Formula & Symmetry & Case & Functional & Density of states within about 0.4 eV of the Fermi energy [states/eV per atom] \\
\hline
AlGa2PSb2 & P3m1 & neutral vacancy on the Sb sublattice (next to 3 Al and 1 Ga), 24-atom host supercell & DFT (PBEsol) & 0.156 \\